First-principles data

1. rock-salt InP in Fm-3m, (001) surface, 16.4 Å film: DFT (PBEsol) surface energy σ 0.52 J m-2; vs experimental value: InP (F-43m): surface energy 0.86 J/m² (single crystal, (110) face, indentation bend fracture)
2. (0 1 0) Cd3 Se1 Te2 surface in Imm2, slab thickness = 6.7 Å: DFT (r2SCAN) average distance from each atom to its closest neighbor 2.701 Å, separation of the film's two opposite outermost atomic planes 4.910 Å, smallest interatomic separation 2.637 Å
3. zirconium titanium cobalt antimonide ZrTi3Co4Sb4 in P-43m: DFT (PBEsol) ΔH_f -0.73 eV atom⁻¹
4. C1 Ge3 Si4 Sn2 in Cm: DFT (PBEsol) ΔH_f 0.28 eV atom⁻¹